Computed values

optB88-vdW//rev-vdW-DF2 predicts that the reaction cyclo[C(CHC)CHCHCHCHCH]* → cyclo[C(CHC)CHCCHCHCH]* + H* on Ru(10-11) (remark: not checked against measurements) has a ΔEr (each adsorbed species calculated separately) of 0.36 eV.
RPBE//rev-vdW-DF2 predicts that the reaction CH3CCHC(CH3)O* + O* → CH3CCHC(CH2)O* + OH* on Mo(110) (remark: not checked against measurements) has a ΔEr (each adsorbed species calculated separately) of 0.75 eV.